First-principles data

With LAK with a full core hole on r2SCAN geometries, we obtain for an O atom (of a hydroxyl; neighbours Ga at 1.83 Å (which has 4 O), In at 2.16 Å (6 O); H at 1.004 Å; 1.0 Å from the defect) at interstitial H (charge +1; as a hydroxyl; nearest metals Ga at 2.3 Å, Ga at 2.5 Å, Ga at 2.6 Å, In at 2.7 Å and In at 3.5 Å) in amorphous oxide with a metal composition of In:Ga:Zn = 2:2:1 (convolved with a 1 eV broadening function, energies calibrated on the observed peak of ZnO) (remark: such values missed their lab check; a learned potential made the glass; includes a lasting rearrangement of the glass) an O K-edge absorption threshold (taken at a cross-section of 0.25 Mb) of 533.60 eV, an E_centroid (O K-edge XAS, 528–548 eV) of 539.53 eV, an O K-edge NEXAFS peak position (1st of 3) of 535.4 eV, an energy of the 2nd of 3 maxima in the oxygen K-edge X-ray absorption spectrum of 538.5 eV and an O K-edge absorption peak energy (3rd of 3 peaks) of 544.7 eV.